{"formula": "LiPrAg₂P₂", "sg": "No. 164", "xc": "r2SCAN+rVV10", "E_f [eV atom⁻¹]": -0.77}
{"formula": "Cs₂Zn₃F₈", "sg": "No. 12", "xc": "r²SCAN", "E_f [eV atom⁻¹]": -2.71}
{"formula": "Ti₄Ni₃", "sg": "No. 148", "xc": "r²SCAN", "E_f [eV atom⁻¹]": -0.27}
{"formula": "Ag₂NiO₂", "sg": "No. 12", "xc": "r²SCAN", "E_f [eV atom⁻¹]": -0.64}
{"formula": "Ba₂Ti₆O₁₁N₂", "sg": "No. 8", "xc": "r2SCANh", "E_f [eV atom⁻¹]": -3.13}
{"formula": "CaBeSe₂", "sg": "No. 122", "xc": "r²SCAN", "E_f [eV atom⁻¹]": -1.44}
{"formula": "Si₃As₄", "sg": "No. 215", "xc": "r²SCAN", "E_f [eV atom⁻¹]": -0.05}
{"formula": "La₃AgSnS₇", "sg": "No. 173", "xc": "r2SCAN+rVV10", "E_f [eV atom⁻¹]": -1.78}
{"formula": "CdPb₇", "sg": "No. 225", "xc": "r²SCAN", "E_f [eV atom⁻¹]": 0.03}
{"formula": "SrZnOSe", "sg": "No. 186", "xc": "r²SCAN", "E_f [eV atom⁻¹]": -2.01}
{"formula": "NaMg₉Al₃", "sg": "No. 12", "xc": "r²SCAN", "E_f [eV atom⁻¹]": 0.03}
{"formula": "Zr3InN", "sg": "Pm-3m", "xc": "r²SCAN", "E_f [eV atom⁻¹]": -0.96}
{"formula": "Zr5AgSb3", "sg": "P63/mcm", "xc": "r²SCAN", "E_f [eV atom⁻¹]": -0.71}
{"formula": "AgIn2AsTe2", "sg": "I-4m2", "xc": "HSE06", "E_f [eV atom⁻¹]": -0.38}
{"formula": "In₆MoO₁₂", "sg": "No. 148", "xc": "HSE06", "E_f [eV atom⁻¹]": -1.65}
{"formula": "Bi4Te3S3", "sg": "R3m", "xc": "r2SCAN+rVV10", "E_f [eV atom⁻¹]": -0.35}
{"formula": "CaIn2N2", "sg": "R-3m", "xc": "r²SCAN", "E_f [eV atom⁻¹]": -0.57}
{"formula": "tetragonal Mg₂TiO₄", "measured": "Mg2TiO4 (Fd-3m): formation enthalpy -2164 kJ/mol (298 K)", "xc": "r²SCAN", "E_f [eV atom⁻¹]": -3.18}
{"formula": "YNiGa", "sg": "Pnma", "xc": "r2SCAN+rVV10", "E_f [eV atom⁻¹]": -0.66}
{"formula": "Zr₂ZnN", "sg": "No. 194", "xc": "r²SCAN", "E_f [eV atom⁻¹]": -1.06}
{"formula": "MgHg2Cd2Te5", "sg": "Cm", "xc": "r²SCAN", "E_f [eV atom⁻¹]": -0.51}
{"formula": "Sc4GeTe4", "sg": "C2/m", "xc": "r2SCAN0", "E_f [eV atom⁻¹]": -1.43}
{"formula": "Li₂BaTe₂", "sg": "No. 164", "xc": "r2SCAN+rVV10", "E_f [eV atom⁻¹]": -1.53}
{"formula": "Zn2TiO4", "sg": "P4322", "measured": "formation enthalpy -1649.8 kJ/mol (tetragonal, 298 K)", "xc": "r²SCAN", "E_f [eV atom⁻¹]": -2.36}
{"formula": "Mg₅Cd₂In₅", "sg": "No. 12", "xc": "r²SCAN", "E_f [eV atom⁻¹]": -0.08}
{"formula": "Y₃WO₇", "sg": "No. 20", "xc": "r²SCAN", "E_f [eV atom⁻¹]": -3.40}
{"formula": "CuAs₂O₆", "sg": "No. 12", "xc": "r²SCAN", "E_f [eV atom⁻¹]": -1.16}
{"formula": "CrO3", "sg": "Ama2", "measured": "formation enthalpy -589.5 kJ/mol (orthorhombic, 298 K)", "xc": "HSE06+D3", "E_f [eV atom⁻¹]": -1.29}
{"formula": "luzonite-type Ga₀.₇₅Al₀.₂₅As", "xc": "r²SCAN", "E_f [eV atom⁻¹]": -0.49}
{"formula": "K₃Hg₁₁", "sg": "No. 71", "xc": "r²SCAN", "E_f [eV atom⁻¹]": -0.23}
{"formula": "ZrSnSe₄", "sg": "No. 44", "xc": "HSE06", "E_f [eV atom⁻¹]": -0.94}
{"formula": "LiBeN", "sg": "No. 14", "xc": "r²SCAN", "E_f [eV atom⁻¹]": -1.00}